Computed values

* Si dangling bond bonded to two C atoms and one N atom near the interface between nitrided SiO2 and 4H-SiC(11-20), 0.7 Å from interface 1, 4H-SiC side: HSE (remark: one site in one model; this method missed its lab check) isotropic 29Si hyperfine parameter at the most spin-polarized atom in charge state 0 -701.7 MHz
* interstitial Si atom in the vicinity of the SiO2/Si3N4 interface, 6.6 Å into the amorphous Si3N4 from interface 2, bonded to 4 N at charge +4, bonded to 1 H + 2 N + 1 Si at charge -2: HSE (remark: one site in one model; this method missed its lab check) isotropic 29Si hyperfine parameter at the most spin-polarized atom in charge state -1 -421.3 MHz
* Si-site vacancy near SiO2 on Si(001), model #3, 8.8 Å into the Si from interface 2, Si coordination 4: HSE (remark: one site in one model; the defect moves or rebonds away from this site; this method missed its lab check) isotropic 29Si hyperfine parameter at the most spin-polarized atom in charge state -1 -280.2 MHz
* H interstitial near the interfaces of a HfO2/SiO2/Si(001) gate stack, SiO2/Si(001) interface 1 (upper Si face), 0.2 Å into the a-SiO2, bound to 2 Si in the +1 charge state and 1 Si in the -1 state: HSE (remark: one site in one model; this method missed its lab check) isotropic 29Si hyperfine parameter at the most spin-polarized atom in charge state 0 -221.9 MHz
* N dangling bond (backed by two Si) near the interface of nitrided SiO2 on Si0.75Ge0.25(110) strained to Si, distance from interface 2 into the Si0.75Ge0.25: 0.2 Å: HSE (remark: one site in one model; the defect moves or rebonds away from this site; this method missed its lab check) isotropic 29Si hyperfine parameter at the most spin-polarized atom in charge state 0 -308.1 MHz
* V_O near the a-SiO2/a-InGaZnO4 interface, model 2, at a depth of 1.7 Å in amorphous SiO2 from interface 1, 2-fold coordinated by Si: HSE (remark: one site in one model; this method missed its lab check) isotropic 29Si hyperfine parameter at the most spin-polarized atom in charge state +1 -1186.3 MHz